Calculated properties

When Zr2AlSi2 (space group C2/c) is calculated with r²SCAN, the formation enthalpy is -0.78 eV per atom.
When CaO8Sn2Sr3 (space group Pm, No. 6) is calculated with rigid-ion Morse (force field), the VRH shear modulus G is 51.72 GPa, the isotropic Young's modulus in the Voigt–Reuss–Hill (VRH) scheme is 133.6 GPa, the maximum zone-centre vibrational frequency of the computational cell is 692.4 cm-1, the E_mix (ref. Ca2SnO4 and Sr2SnO4, both Pbam) is 6.696 meV atom⁻¹, the Poisson's ratio νH in the Hill approximation is 0.292 and the isotropic aggregate VP is 5.688 km s⁻¹.